Relaxed structures from a DFT study of Y on Hf's site next to Zr on Hf's site in HfO2 (Pca21)

They can include metastable forms, forms that only their symmetry keeps from distorting, and reference structures, such as a clean host or a free molecule. Many lattices were held, and may come from another functional. Learned potentials proposed many of the starting structures, and made any amorphous part.

A supercell with the defect (46 Hf, 96 O, 1 Y and 1 Zr atoms, net moment 1 μB), relaxed in HSE06:
144
Lattice="-5.2461 -10.0602 5.0588 -5.2461 5.0301 -10.1176 5.2461 -5.0301 -10.1176" pbc="T T T"
Zr -0.158 -1.172 -17.71
O -1.4 -4.836 -16.457
O -1.415 0.186 -16.428
O -0.722 -2.18 -15.871
Hf -2.443 -6.19 -15.183
Hf 0.179 -3.852 -15.182
Hf -2.439 -1.184 -15.154
O -3.844 -5.2 -13.902
O -1.216 -4.767 -13.923
O -3.837 -0.187 -13.911
O -1.22 0.191 -13.9
O -4.808 -7.821 -13.425
O -1.919 -7.067 -13.409
O -4.539 -2.86 -13.354
O 0.711 -2.852 -13.365
O -1.923 -2.141 -13.336
Hf -0.19 -6.187 -12.661
Hf 2.444 -3.854 -12.651
Y -2.767 -8.874 -12.621
Hf -5.397 -6.08 -12.588
Hf -2.776 -3.84 -12.64
Hf -0.165 -1.168 -12.642
Hf -2.791 1.171 -12.634
O -4.011 -5.181 -11.36
O 1.219 -5.214 -11.381
O 3.836 -4.852 -11.395
O -1.391 -4.828 -11.382
O -4.021 -0.186 -11.382
O -1.395 0.192 -11.376
O -4.063 -10.279 -11.326
O -1.336 -9.935 -11.335
O -0.731 -7.22 -10.86
O -5.958 -7.17 -10.819
O 1.921 -2.857 -10.84
O -3.315 -2.85 -10.82
O -5.942 -2.157 -10.822
O -0.689 -2.165 -10.828
O -3.33 2.169 -10.826
O -3.385 -7.842 -10.703
Hf -2.453 -11.236 -10.109
Hf -5.078 -8.872 -10.092
Hf 0.167 -8.905 -10.124
Hf -2.44 -6.189 -10.096
Hf 2.785 -6.219 -10.123
Hf 0.182 -3.856 -10.119
Hf -5.064 -3.826 -10.078
Hf -2.434 -1.169 -10.107
Hf -5.069 1.172 -10.112
O 1.377 -5.256 -8.852
O -6.464 -4.835 -8.852
O 3.967 -4.835 -8.867
O -3.828 -0.194 -8.854
O -6.465 0.187 -8.861
O -3.84 -10.246 -8.832
O -1.225 -9.862 -8.84
O -3.839 -5.214 -8.838
O -1.205 -4.829 -8.844
O -1.194 0.183 -8.85
O -1.92 -12.227 -8.308
O 0.691 -7.904 -8.298
O -7.172 -7.196 -8.302
O -1.924 -7.179 -8.284
O 3.311 -7.204 -8.31
O -4.529 -2.853 -8.291
O 0.777 -2.851 -8.31
O -7.165 -2.167 -8.302
O -1.89 -2.181 -8.302
O -4.554 2.137 -8.286
O -4.568 -7.908 -8.239
Hf -0.175 -11.231 -7.593
Hf -2.804 -8.873 -7.591
Hf 2.442 -8.888 -7.588
Hf -5.428 -6.199 -7.572
Hf -0.184 -6.221 -7.58
Hf 2.419 -3.958 -7.562
Hf -8.046 -3.856 -7.581
Hf -2.788 -3.859 -7.571
Hf -5.423 -1.164 -7.583
Hf -0.162 -1.177 -7.579
Hf -2.789 1.167 -7.576
O -9.279 -5.219 -6.358
O -4.015 -10.252 -6.317
O 1.207 -10.244 -6.325
O -1.405 -9.855 -6.33
O -4.03 -5.224 -6.316
O 1.218 -5.231 -6.322
O -6.662 -4.841 -6.329
O -1.401 -4.842 -6.318
O -4.025 -0.199 -6.325
O -1.403 0.169 -6.328
O -0.74 -12.235 -5.814
O -3.316 -7.899 -5.754
O 1.916 -7.894 -5.768
O -5.958 -7.206 -5.772
O -0.699 -7.195 -5.762
O -3.319 -2.868 -5.768
O 1.921 -2.865 -5.79
O -5.954 -2.174 -5.789
O -0.698 -2.175 -5.773
O -3.321 2.158 -5.774
O -8.596 -2.867 -5.741
Hf 0.128 -13.949 -5.107
Hf -2.453 -11.203 -5.121
Hf -5.072 -8.877 -5.059
Hf 0.18 -8.88 -5.052
Hf -5.073 -3.862 -5.052
Hf -2.451 -1.177 -5.055
Hf -7.705 -6.195 -5.043
Hf -2.446 -6.201 -5.046
Hf 0.175 -3.857 -5.046
O -9.177 -5.252 -3.855
O -3.806 -10.284 -3.787
O -1.227 -9.879 -3.798
O -3.816 -5.218 -3.789
O -6.403 -4.912 -3.834
O -1.206 -4.843 -3.793
O -3.844 -0.191 -3.797
O -1.219 0.185 -3.798
O -1.838 -12.285 -3.246
O -4.542 -7.909 -3.247
O -7.182 -7.2 -3.235
O -1.911 -7.197 -3.235
O -4.557 -2.865 -3.241
O 0.709 -2.863 -3.248
O -1.921 -2.172 -3.248
Hf -2.806 -8.875 -2.525
Hf -5.413 -6.215 -2.514
Hf -0.166 -6.197 -2.521
Hf -2.798 -3.861 -2.526
Hf -0.173 -1.181 -2.536
O -4.023 -10.251 -1.267
O -1.409 -9.849 -1.262
O -4.005 -5.234 -1.268
O -1.397 -4.835 -1.269
O -3.325 -7.893 -0.716
O -5.956 -7.241 -0.719
O -3.338 -2.872 -0.718
O -0.708 -2.17 -0.716
Hf -2.448 -11.241 0.013
Hf -5.07 -8.896 0.007
Hf -2.447 -6.199 0.001
O -3.839 -10.25 1.26
O -3.843 -5.224 1.259
O -4.542 -7.893 1.818
